TiCoGe in P-6m2 by PBEsol -> near-Fermi-level density of states (DOS, window half-width ≈ 0.4 eV) 0.817 states/eV per atom, spin polarization near EF 1.39 %, maximum zone-centre vibrational frequency of the computational cell 312.7 cm⁻¹, maximum atom-resolved spin moment 0.173 μB
Ga5P3As2 in I-4m2 by PET-OMAD-S (machine-learned potential) (remark: without LO-TO splitting) -> maximum zone-center phonon frequency (no LO-TO splitting) 363 cm⁻¹
orthorhombic Ga2 O3 in No. 60, (100) biaxial strain, ε = -1% by r2SCAN+D3(BJ)-ATM -> mean high-frequency relative permittivity 4.179, n_avg (long-wavelength limit, mean over directions) 2.044; vs measured: unstrained Ga2 O3 (C2/m): electronic permittivity = 3.7 (from n squared), refractive index = 1.84 (single crystal, at 980 nm, lower of two values)
orthorhombic As1 Cs1 Mg2 Na1 P1 in No. 44 by PBEsol -> directionally averaged hole effective mass (harmonic mean) 0.622 m_e, Hill shear modulus 12.32 GPa, E_VRH 31.18 GPa, maximum zone-centre vibrational frequency of the computational cell 359.2 cm⁻¹, alloy formation enthalpy from the P4mm parent compounds CsNaMg2P2 and CsNaMg2As2 1.212 meV/atom, VRH Poisson's ratio 0.266
LuBiO3 in R-3, at 6 GPa by optB88-vdW -> V/N 14.6 Å^3/atom
tetragonal Nb8 Se3 Te1 in No. 107 by r2SCAN+D3(BJ)-ATM -> V/N 19.9 Å^3/atom
WMoRu in P4/nmm, on the lattice of NbMoRu by r2SCAN+SOC -> calculated band gap 0.00 eV
rhombohedral Al5 As2 N2 P1 in No. 160 by PET-OMAD-S+D3(BJ) (machine-learned potential) (remark: without LO-TO splitting) -> maximum zone-center phonon frequency (no LO-TO splitting) 708 cm⁻¹
hexagonal O1 Zr3 in No. 182 by PBEsol -> 300 K lattice-scattering resistivity in the basal plane 153.4 μΩ-cm, phonon contribution to the c-axis resistivity at 300 K 68.10 μΩ-cm, electron-phonon coupling constant λ 0.748, 300 K electron mean free path 2.300 nm
tetragonal Ag1 Cu1 Pt1 in No. 129, lattice parameters set to CoPtCu values by MACE-MPA-0 (machine-learned potential) (remark: without LO-TO splitting) -> maximum zone-center phonon frequency (no LO-TO splitting) 296 cm⁻¹
Ir2Si in Fm-3m by r2SCAN -> elastic stiffness c44 40.49 GPa, VRH Poisson's ratio 0.379, isotropic aggregate VP 4.895 km/s, transverse elastic wave velocity in the polycrystal 2.158 km/s, Debye temperature ΘD from the average sound velocity 296.0 K
KNaLiP in R3m by r2SCAN -> conduction-band effective mass 0.18 m_e
rhombohedral F6 Hg1 Rh1 in No. 148 by N12 -> near-Fermi-level density of states (DOS, window half-width ≈ 0.2 eV) 0.801 states/eV per atom, spin polarization near EF -94.79 %, maximum atom-resolved spin moment 0.644 μB
monoclinic O9 Pb1 Sn4 in No. 5 by r2SCAN -> lowest zone-center optical phonon frequency (negative if imaginary) 41.44 cm⁻¹
In6N2PAs3 in P3m1 by PBEsol -> near-Fermi-level density of states (DOS, window half-width ≈ 0.4 eV) 0.104 states/eV per atom, Hill shear modulus 26.30 GPa, E_VRH 69.98 GPa, elastic stiffness c11 102.4 GPa, elastic stiffness c12 49.50 GPa, elastic stiffness c13 45.45 GPa
trigonal Al1 As3 Ga1 In1 in No. 156 by LDA (VWN) (remark: doubtful: the gap is so narrow that the bands may be crossed or inverted) -> calculated minimum direct band gap 0.029 eV